PBEsol gives Si: silicon with 1 As and 2 C added, and 2 Si removed, structure e7daf0 an energy relative to the starting structure of -1.67 eV.